r2SCAN run on TiIr4Zn3 (space group Im-3m), (310) surface finished: surface energy σ = 2.5 J m⁻²
r²SCAN+rVV10 run on Sn2BaTeSe2 (0001) surface (space group P-3m1) finished: surface energy σ = 0.4 J m⁻²